Task: estimate the vdW-DF-cx result for a (110)-oriented TiNbPdZn surface (P4mm, tetragonal) (film thickness 5.9 Å).
Answer: work function 3.72 eV